Computed values

According to transition-state theory on rev-vdW-DF2//r²SCAN+rVV10 (no better than guessing on published processes), the initial uptake of MoF6 with no inhibitor on bare Mo(110) versus amorphous HfO2 with 6.7 F per nm² (gas-phase precursor at a pressure of 10 Pa) (remark: this method missed its lab check on sticking probabilities; first steps on ideal surfaces, not a film's selectivity; one patch of a glass that a learned potential made; the limits are for a further step that takes 1 s or no time; the slab has a lower form; this approach missed its lab check on selectivity; uptake on Mo(110) may be too high) has a lower limit of log10 of the uptake rate on Mo(110) over that on fluorinated HfO2 (400 °C) of 0.0, a lower limit of log10 of the uptake rate on Mo(110) over that on fluorinated HfO2 (550 °C) of 0.1, a upper limit of log10 of the uptake rate on Mo(110) over that on fluorinated HfO2 (400 °C) of 3.5 and a upper limit of log10 of the uptake rate on Mo(110) over that on fluorinated HfO2 (550 °C) of 5.8.